Simulation summary

At the LDA level, a bilayer of BiTeI (I-Bi-Te from the bottom) on BiTeI (Te-Bi-I from the bottom) sliding from AbC AcB to AbC BaC stacking (site order: bottom to top, uppercase = anion) (remark: not checked against measurements) shows a Frenkel-Kontorova shear soliton energy of 0.468 eV/nm, an EDW (tensile wall, FK model) of 0.786 eV/nm and a tensile domain-wall width w from the Frenkel-Kontorova (FK) model of 4.87 nm.

At the rev-vdW-DF2 level, 2L InTe with parallel GaSe-type layers, sliding AbbA BccB → AbbA CaaC (site order: bottom to top, uppercase = anion) (remark: not checked against measurements; sensitive to the choice of valence shells) shows a Frenkel-Kontorova shear soliton energy of 0.660 eV/nm, an EDW (tensile wall, FK model) of 1.082 eV/nm and a tensile domain-wall width w from the Frenkel-Kontorova (FK) model of 5.24 nm.

According to LDA, 2L AlTe with parallel GaSe-type layers, sliding AbbA BccB → AbbA CaaC (site order: bottom to top, uppercase = anion) (remark: not checked against measurements) has a Frenkel-Kontorova shear soliton energy of 0.696 eV/nm, an EDW (tensile wall, FK model) of 1.131 eV/nm and a tensile domain-wall width w from the Frenkel-Kontorova (FK) model of 6.23 nm.

According to optB86b-vdW, an antiparallel bilayer of Bi2Te3 sliding from AbCaB CbAcB to AbCaB AcBaC stacking (site order: bottom to top, uppercase = anion) (remark: not checked against measurements; sensitive to the choice of valence shells) has a Frenkel-Kontorova shear soliton energy of 0.897 eV/nm, an EDW (tensile wall, FK model) of 1.485 eV/nm and a tensile domain-wall width w from the Frenkel-Kontorova (FK) model of 5.05 nm.

At the optB86b-vdW level, a parallel bilayer of GaS sliding from AbbA BccB to AbbA CaaC stacking (under a vertical pressure of 1 GPa, sites lettered from the bottom, anions in capitals) (remark: not checked against measurements) shows a Frenkel-Kontorova shear soliton energy of 0.864 eV/nm, an EDW (tensile wall, FK model) of 1.394 eV/nm and a tensile domain-wall width w from the Frenkel-Kontorova (FK) model of 5.53 nm.